non-crystalline InGaZnO4 formed by cooling at 270 kelvin per picosecond, Ga atom (bonded to 4 O; 3.50 Å from the defect) at interstitial H (charge -1; as a hydroxyl; nearest metals In at 2.5 Å, In at 2.5 Å, In at 2.8 Å, Zn at 2.8 Å and In at 3.0 Å)
functional: HSE06 on r2SCAN geometries
remark: such values missed their lab check; a learned potential made the glass; metals trap two of the electrons, and in HSE06 such forms are almost never as stable as charge +1
quadrupole coupling C_Q of ⁷¹Ga: 28.8 MHz